DFT results

* Ta2Co6B (Fm-3m): r²SCAN absolute ratio of negative- to positive-Grüneisen mode contributions to thermal expansion at 300 K, calculated with r²SCAN 0.00 %, r2SCAN full-QHA average linear CTE at 300 K 8.6 ppm/K, estimated high-temperature thermal pressure coefficient (r2SCAN) 6.31 MPa/K